First-principles data

formula	symmetry	system	functional	remark	anisotropic component (A∥ − A_iso)/2 of the ⁹¹Zr hyperfine tensor [MHz]
HfO4Zr	Pc	vacancy on the O sublattice neighboring W substituting for Hf (VO–WHf), polar orthorhombic phase, Hf and Zr in alternate (001) planes, charge -1, spin 1/2, on the O site with 1 Hf and 2 Zr at a mean 2.11 Å, about C1 symmetry, nucleus: Zr with 6 O at 2.02 to 2.27 Å, 3.1 Å from the atom with the most spin	PBEsol on HSE06 geometries	hardly checked against measurements for such a metal; this charge is never the stable one; the ground state is unsure; the isotropic part lacks core polarization	-2.45
monoclinic O2Zr	P21/c	F in an interstitial position neighboring Cl substituting for O (F_i–Cl_O), charge +1, spin 1/2, on the O site with 3 Zr at a mean 2.09 Å, about C1 symmetry, nucleus: Zr with 7 O at 2.06 to 2.26 Å, 2.26 Å from the atom with the most spin	hybrid DFT (HSE06)	this charge is never the stable one; the isotropic part lacks core polarization	0.44